Calculated properties

Q: What does vdW-DF-C09 give for Sn3Ge4Si3 in Cm, monoclinic ((11-20) plane strained biaxially by +1%)?
A: The calculated band gap is 0.00 eV.

Task: estimate the r2SCAN+rVV10 result for W4S3Se4Te in Cm (+1.6% uniaxial strain along [010]).
Answer: calculated band gap 0.84 eV